Simulation summary

At the DD-PBE0 on HSE06 geometries level, a F–La defect pair (F<sub>O</sub>–La<sub>Hf</sub>) in monoclinic HfO<sub>2</sub> (P2<sub>1</sub>/c) (charge +1, spin 1/2, on the O site with 3 Hf at a mean 2.08 Å, about C1 symmetry, nucleus: O with 1 O at 2.09 Å and 4 Hf at 2.21 to 2.46 Å, 2.09 Å from the atom with the most spin) shows an isotropic ¹⁷O hyperfine coupling a of -70.5 MHz, an axial ¹⁷O hyperfine coupling b (A∥ = a + 2b) of -73.1 MHz, a quadrupole coupling eQVzz/h of ¹⁷O of -7.06 MHz and a net spin on the atom (in its Voronoi cell) of 0.449 electrons.
At the ωB97M-V/SMD//B3LYP-D4 level, the wet-etch step in which HF and H<sub>3</sub>O⁺ in water jointly break the Si-O bond of the SiGe cluster model SiH<sub>2</sub>(GeH<sub>3</sub>)-OH (reactants plus 3 explicit H2O, preformed etchant complex conc. 1 M, associative mechanism) (remark: this method missed its lab check) shows a Gibbs energy barrier at 25 °C (largest rise from the reactants or any minimum reached first) of 45.9 kJ/mol and a log10 of the Eyring rate per bond in s⁻¹ (25 °C, 1 mol/L of preassociated etchant) of 4.7.
At the r²SCAN+rVV10 level, the reaction Ge-O + CH3OH → Ge-OCH3 + H-O of one molecule with one Ge-O bond in amorphous GeO<sub>2</sub> network (site selected for a low-lying product state, Ge–O distance 1.77 Å, first shell of 4 O for the attacked Ge and 2 Ge for the leaving O, Ge–O–Ge = 111°) (remark: a learned potential made the glass; other bonds change too) shows a zero-point correction to the energy of the molecule beside the bond before it reacts (relative to the free gas and the empty glass) of 0.08 eV.
According to HSE06 on r²SCAN geometries, an O atom (bonded to 3 In and 1 Zn at 2.10 to 2.28 Å) in amorphous ternary oxide containing indium and zinc in a mole ratio of 2 to 1 (undefected host, quenched structure no. 5) (remark: such values missed their lab check; a learned potential made the glass; the sign means little, as η is near 1) has a quadrupole coupling C_Q of ¹⁷O of -2.15 MHz.
At the r²SCAN+rVV10 level, wurtzite-type GaN with strontium substituted on 25% and hafnium on 25% of the cation sites (0 GPa, one Ga<sub>24</sub>Sr<sub>12</sub>Hf<sub>12</sub>N<sub>48</sub> quasirandom supercell, spatially uniform +P to −P switching through P6_3/mmc) (remark: this method missed its lab check; real films switch at far lower fields) shows an intrinsic coercive field from the path's steepest slope (forward) of 28.9 MV/cm and an intrinsic coercive field from the path's steepest slope (backward) of 21.8 MV/cm.
According to ωB97M-V/C-PCM//B3LYP-D4, Ge-Si bond breaking by HF<sub>2</sub>⁻(aq) in SiGe modeled as a GeH<sub>2</sub>(SiH<sub>3</sub>)-SiH<sub>3</sub> cluster (1 additional explicit water molecule(s), etchant 1 mol/L, direct mechanism without adduct) (remark: this method missed its lab check; the change with temperature is unreliable; with so few waters the barrier may be far off; ωB97M-V's barriers for Ge and SiGe are far above those from measured etch rates) has a log10 of the Eyring rate per bond in s⁻¹ (80 °C, 1 mol/L of etchant) of -11.9.
According to PBEsol on HSE06 geometries, Nb on Sn's site next to Zn on Sn's site in rutile SnO2 (P42/mnm) (charge 0, spin 1/2, about Cs symmetry, nucleus: Sn with 6 O at 2.05 to 2.07 Å, 4.8 Å from the atom with the most spin, mean of 2 alike) (remark: the isotropic part lacks core polarization) has an isotropic ¹¹⁹Sn hyperfine coupling a of 23.3 MHz and an axial ¹¹⁹Sn hyperfine coupling b (A∥ = a + 2b) of -0.24 MHz.
At the PBEsol level, the band of the bend of SiH bonded to three Si (4 modes per cell) at the reacting site after the step Si-H* + CoCp2 → Si-C5H5* + CoH(C5H5) on Si(100)-(2×1), with one H on each dimer atom (1.2 nm² cell) (remark: not checked against measurements; the product may have lower forms; rough, from few k-points) shows an infrared intensity (per cell, summed over both in-plane directions) of 1000 km/mol.
At the r2SCAN level, an O atom (bonded to 2 In and 2 Zn; 3.22 Å from the defect) at an O vacancy holding one H (charge -1; as H on metal; the missing O was bonded to 1 Ga and 3 Zn; nearest metals Ga at 1.8 Å, Zn at 1.9 Å, Zn at 2.5 Å, Zn at 2.9 Å and Zn at 3.3 Å) in non-crystalline In–Ga–Zn oxide with [In]:[Ga]:[Zn] = 2:1:3 (remark: not checked against measurements; a learned potential made the glass; it may ionize in a larger cell; metals trap two of the electrons, and in HSE06 such forms are almost never as stable as charge +1; without the cell's charged background, about 0.2 eV higher per unit of positive charge; with the core hole its sign may differ) shows an initial-state O 1s binding-energy shift (relative to its element's mean in the defect-free film) of -0.34 eV and an initial-state O 1s binding-energy shift (relative to the same atom without the defect) of 0.00 eV.
At the optB88-vdW//rev-vdW-DF2 level, Ru(acac)2(CO)2 adsorbed on Ru(10-15) precovered with 4.1 CH3 per nm² (1.69 nm² cell, acac: acetylacetonate) (remark: the same calculation in rev-vdW-DF2 missed its lab check on clean surfaces; an adsorbed state may be short-lived) shows a change in adsorption energy from the clean surface (positive if weaker) of 0.99 eV.
According to r²SCAN+rVV10, layered hexagonal (held flat) Al0.75Sc0.25N with P on 4.17% of the anion sites (stress-free, one quasi-random Al36Sc12P2N46 cell) (remark: not checked against measurements) has an energy relative to the wurtzite phase of 187.7 meV per formula unit.
At the r2SCAN level, Au segregant at the N-terminated Mo(110)/TiN(111) coincidence interface (area per solute 0.98 nm², supercell with 14:13 surface cells, rotation angle 0.8°, in-plane strains in TiN of 0.2% and -2.7%) (remark: this method missed its lab check; an idealized interface, with no sites tried inside the TiN; the fracture surfaces are metastable) shows a Rice-Wang change in the work of separation per solute atom (negative if embrittling) (solute on the Mo fracture surface) of -1.61 eV and a change in the work of separation per area (solute on the Mo fracture surface) of -0.26 J/m².
At the r²SCAN+rVV10 level, B1-phase GaN with Li occupying 4.17% and P occupying 4.17% of cation sites (stress-free, Ga<sub>44</sub>Li<sub>2</sub>P<sub>2</sub>N<sub>48</sub> SQS supercell, one configuration) shows an effective coordination number of N of 5.4 and a mean bond length of N of 2.065 Å.
According to HISS, a vacancy of Be in wurtzite BeO (P63mc) (net spin 3 μB at charge +1 and 2 μB at charge 0) (remark: such values missed their lab check) has a relaxation energy (charge +1, from the geometry of charge 0) of 1.24 eV, a Huang Rhys factor (charge +1, from the geometry of charge 0) of 13, an effective phonon energy (charge +1, along the +1/0 configuration coordinate) of 88 meV, a relaxation energy (charge 0, from the geometry of charge +1) of 1.31 eV, a Huang Rhys factor (charge 0, from the geometry of charge +1) of 12 and an effective phonon energy (charge 0, along the +1/0 configuration coordinate) of 99 meV.
At the optB86b-vdW on r²SCAN geometries level, Na migration by the vacancy mechanism in TiC (Fm-3m) (on Ti's site, paired with a vacancy of Ti, rich limits set by the pure elements or spontaneous vacancies, ignoring other compounds) (remark: the same calculation in r2SCAN missed its lab check; a lower path may be missing; diffusion in real samples may be far faster) shows an activation energy of diffusion with equilibrium vacancies (Ti-rich) of 7.67 eV and an activation energy of diffusion with equilibrium vacancies (C-rich) of 6.81 eV.
According to r2SCAN, an unsupported 1.17-nm-thick nanosheet with (110) faces, made of Nb (Im-3m) (thickness: 5 atomic layers, top-side adsorbate: ordered O at 6.4 atoms/nm², temperature: 300 K, transport direction: [001]) (remark: not checked against measurements) has a ballistic conductance per width of 19.8 G₀/nm, a ballistic conductance per cross-sectional area of 1.31 ×10¹⁵ S/m², a ratio to the bulk's ballistic conductance per area of 0.685, a ratio to the bulk's conductivity (at the same constant relaxation time) of 0.539 and a ratio to the clean film's ballistic conductance (along the same crystal direction) of 0.793.
According to PBEsol ΔSCF on HSE06 geometries, an O atom (bonded to 1 H at 0.97 Å, 2 Hf at 2.16 to 2.27 Å and 1 Zn at 2.19 Å; bonded to the added H; 1.0 Å into the amorphous HfO2 from the interface) at an O vacancy with added 2 H (charge +4; 0.7 Å into the amorphous HfO2 from the interface) in a stack of bilayer of a-HfO<sub>2</sub> on top of a-In<sub>3</sub>GaZn<sub>2</sub>O<sub>8</sub> (remark: atoms' shifts narrowly missed their lab check; one small model of the interface; includes a wider rearrangement of the stack; the passivant doesn't stay bonded at the defect) has a core-level O 1s binding-energy shift (relative to the mean line inside the amorphous HfO2 without the defect) of 1.90 eV, an initial-state part of the O 1s shift (relative to the mean line inside the amorphous HfO2 without the defect) of 1.25 eV and a final-state (screening) part of the O 1s shift (relative to the mean line inside the amorphous HfO2 without the defect) of 0.65 eV.
According to DD-PBE0 on HSE06 geometries, a Sn-on-Hf substitution (Sn<sub>Hf</sub>) in HfSiO<sub>4</sub> (I4<sub>1</sub>/amd) (charge +1, spin 1/2, about C1 symmetry, nucleus: Hf with 8 O at 2.05 to 2.28 Å, 2.12 Å from the atom with the most spin) (remark: the isotropic part lacks core polarization) has an isotropic ¹⁷⁷Hf hyperfine coupling a of -17.5 MHz and an axial ¹⁷⁷Hf hyperfine coupling b (A∥ = a + 2b) of -0.65 MHz.
According to r2SCAN, an unsupported Ø 0.43 nm nanowire with [0001] axial orientation, made of WC (P-6m2) (4-atom W<sub>2</sub>C<sub>2</sub> repeat unit) (remark: partly reconstructed from the ideal cut; a lower magnetic state may have been missed; magnetic here, unlike the bulk, perhaps spuriously; another spin state competes) has a density of states at the Fermi level of 0.338 states/(eV atom).
According to PBEsol on r²SCAN geometries, vacancy-mediated migration of Fe in Ti<sub>2</sub>N (P4<sub>2</sub>/mnm) (occupying the Ti lattice site, associated with a missing Ti atom) has a magnetic moment of Fe (in the lowest state) of 0.91 μB.
At the ωB97M-V/SMD//B3LYP-D4 level, the third transition state in the aqueous cleavage of the Si-O bond of Si(OH)3-OGe(OH)3 (a cluster model of SiGe's oxide) by H3PO4 with H3O⁺ (3 further explicit waters, etchant at 1 mol/L, its parts already together, associative path; at this point: Si-O breaks) shows a Si-O Wiberg bond order (bond to the leaving group) of 0.26, an intrinsic atomic orbital charge on the central Si of 1.91 e and an intrinsic atomic orbital charge on the leaving O of -0.82 e.
At the LC-ωPBE-D3(BJ)/SMD//B3LYP-D4 level, the oxidative attack of Br<sub>2</sub> on the Ga–Sb bond of the GaCl<sub>2</sub>(H<sub>2</sub>O)–SbH<sub>2</sub> cluster model of GaSb in water (1 M etchant, +3 explicit H2O, multi-step oxidation) (remark: this method missed its lab check; the change with temperature is unreliable; a deeper minimum may come first, from which it would be higher; rough, as its top isn't a saddle; the metal has fewer neighbors than in many solids, so may react far more easily than its film; the metal may hold too few waters; ωB97M-V's barriers on metals are below measured ones) shows a log10 of the Eyring rate per bond in s⁻¹ (80 °C, 1 mol/L of etchant) of 10.4.
At the HISS + one-dimensional multiphonon theory with HSE06 coupling level, a Ni-on-Ti substitution (Ni<sub>Ti</sub>) in anatase TiO<sub>2</sub> (I4<sub>1</sub>/amd) (N↑ − N↓ equivalent to 1 μB at q = -1 and 2 μB at q = -2) (remark: a lower electronic state was found; other routes probably dominate; depends on where the coupling is taken; such values missed their lab check badly, and real capture can be far faster) shows a direct multiphonon capture cross-section at 300 K (electron capture at charge -1) of 2.2e-20 cm².
According to LAK on r²SCAN geometries, an O atom (bonded to 1 In, 1 Ga and 2 Zn; 3.37 Å from the defect) at an O vacancy (charge +2; the missing O was bonded to 1 In, 1 Ga and 1 Zn; nearest metals Zn at 2.3 Å, In at 2.4 Å, Ga at 2.6 Å, In at 3.0 Å and In at 3.2 Å) in amorphous In-Ga-Zn oxide (In:Ga:Zn = 2:3:1) (remark: such values missed their lab check; a learned potential made the glass; includes a lasting rearrangement of the glass; the sign means little, as η is near 1) has a quadrupole coupling C_Q of ¹⁷O of -2.93 MHz.
According to RPBE//rev-vdW-DF2, the reaction Ni(CH2CHCH2)2(g) + 4 chd(g) → Ni(s) + 4 C6H6(g) + 3 C2H4(g) + 3 H2(g) (chd: 1,3-cyclohexadiene) (remark: this method missed its lab check, putting depositions too far uphill) has an electronic reaction energy of -1.53 eV, a reaction free energy with each gas at 1 bar (200 °C) of -5.27 eV, a reaction free energy with each gas at 1 bar (300 °C) of -5.90 eV and a reaction free energy with each gas at 1 bar (400 °C) of -6.54 eV.
At the LDA level, hexagonal wurtzite Al<sub>0.67</sub>Sc<sub>0.33</sub>N with a cation-site Ti fraction of 8.33% and an anion-site C fraction of 8.33% (0 GPa, one Al<sub>28</sub>Sc<sub>16</sub>Ti<sub>4</sub>C<sub>4</sub>N<sub>44</sub> quasirandom supercell, spatially uniform +P to −P switching through P6_3/mmc) (remark: not checked against measurements) shows a switching barrier of 27.0 meV per formula unit, an energy of the reversed state relative to the start, with the dopants left in place of 21.2 meV per formula unit and a spontaneous polarization (half the charge switched along c) of 90.0 μC/cm².
According to r²SCAN+rVV10, vacancy-compensated Sr-doped Pca2₁ Hf<sub>0.5</sub>Zr<sub>0.5</sub>O<sub>2</sub>, Sr on 3.12% of cation sites and vacancies on 1.56% of O sites (Zr<sub>16</sub>Hf<sub>15</sub>SrO<sub>63</sub> SQS (one configuration), (111) film strained biaxially by +2%, collective polarization reversal, anions crossing the cation planes, Pbcm-mediated) (remark: this method missed its lab check; real films switch at far lower fields) has an intrinsic coercive field from the path's steepest slope (forward) of 18.1 MV/cm and an intrinsic coercive field from the path's steepest slope (backward) of 16.2 MV/cm.
According to r2SCAN, S in an interstitial position (S<sub>i</sub>) in theta-Al<sub>2</sub>O<sub>3</sub> (in the lowest-energy configuration along its migration path) (remark: not checked against measurements) has a lowest principal value of the elastic dipole (positive if it expands the crystal) (charge 0) of 12.7 eV, a middle principal value of the elastic dipole (positive if it expands the crystal) (charge 0) of 16.6 eV and a highest principal value of the elastic dipole (positive if it expands the crystal) (charge 0) of 35.3 eV.
According to LAK on r²SCAN geometries, a Zn atom (bonded to 5 O; 2.34 Å from the defect) at interstitial H (charge +1; as a hydroxyl; nearest metals Zn at 2.3 Å, In at 2.6 Å, Ga at 2.8 Å, Zn at 2.9 Å and Ga at 2.9 Å) in non-crystalline In–Ga–Zn oxide with [In]:[Ga]:[Zn] = 1:3:2 (remark: such values missed their lab check; a learned potential made the glass; includes a lasting rearrangement of the glass) has a quadrupole coupling C_Q of ⁶⁷Zn of 16.9 MHz.
At the r2SCAN level, an In atom (bonded to 5 O at 2.07 to 2.24 Å) in non-crystalline In–Ga–Zn oxide with [In]:[Ga]:[Zn] = 2:1:2 (undefected host, quenched structure no. 6) (remark: such values missed their lab check, which had only other elements; a learned potential made the glass) shows a quadrupole coupling C_Q of ¹¹⁵In of 254 MHz and a field-gradient asymmetry η of 0.55.
According to r2SCAN, a Re-on-Al substitution (Re<sub>Al</sub>) in PtAl<sub>2</sub> (Fm-3m) (rich limits from the elemental reference phases or the onset of spontaneous vacancy formation, neglecting secondary compound phases) (remark: not checked against measurements) has a solution energy (Pt-rich, Re from bulk Re) of 1.37 eV and a solution energy (Al-rich, Re from bulk Re) of 2.82 eV.
At the DD-PBE0 on HSE06 geometries level, a Li-on-Zr substitution (Li<sub>Zr</sub>) in monoclinic ZrO<sub>2</sub> (P2<sub>1</sub>/c) (charge -2, spin 1/2, about C1 symmetry, nucleus: Li with 5 O at 1.93 to 2.29 Å, part of the defect, 2.18 Å from the atom with the most spin) (remark: this charge is never the stable one) shows an isotropic ⁷Li hyperfine coupling a of -1.70 MHz, an axial ⁷Li hyperfine coupling b (A∥ = a + 2b) of 2.15 MHz, a quadrupole coupling eQVzz/h of ⁷Li of -0.08 MHz and a net spin on the atom (in its Voronoi cell) of -0.003 electrons.